DFT results

r2SCAN+rVV10 predicts that the reaction OH* → O* + H* (decomposition of an adsorbed fragment; the group's H moves to a surface N atom that is three or more bonds from its site, and its O atom bonds to a surface Al atom that is two bonds from its site) at two bonded surface atoms (Al-OH and N-H) on otherwise pristine AlN(10-10) surface (computational cell spanning 1.23 nm^2) has a length of the new H-N bond in the product of 1.02 Å and a length of the new O-Al bond in the product of 1.79 Å.